O-vacancy defect in low-density a-InGaZnO₄ (4.75 g cm⁻³), 168-atom sample no. 8 | HISS + transition-state theory with r2SCAN prefactors (remark: a learned potential made the glass; not checked against measurements; the highest saddle's energy is only estimated; corrected for the glass's own relaxation; a lower path may be missing) | defect diffusivity at 100 °C in charge state +2, as log10(D in cm²/s) -25.0 | defect diffusivity at 200 °C in charge state +2, as log10(D in cm²/s) -20.2 | defect diffusivity at 300 °C in charge state +2, as log10(D in cm²/s) -17.1 | defect diffusivity at 400 °C in charge state +2, as log10(D in cm²/s) -14.9